DFT results

uncovered TiN(100) compared with amorphous SiO₂ having an OH density of 4.1 nm⁻², initial uptake of (2,4-dimethylpentadienyl)(ethylcyclopentadienyl)ruthenium after the inhibitor butylphosphonic acid (100 Pa; a full layer wherever it stays), precursor pressure at the surface 10 Pa; transition-state theory on rev-vdW-DF2//r2SCAN+rVV10 (no better than guessing on published processes) (remark: this method missed its lab check on sticking probabilities; first steps on ideal surfaces, not a film's selectivity; one patch of a glass that a learned potential made; the limits are for a further step that takes 1 s or no time; the slab has a lower form; this approach missed its lab check on selectivity; uptake on SiO2 is rough; uptake on TiN(100) may be too low); lower limit of log10 of the uptake rate on TiN(100) over that on SiO2 (250 °C) -72.9; upper limit of log10 of the uptake rate on TiN(100) over that on SiO2 (250 °C) -71.9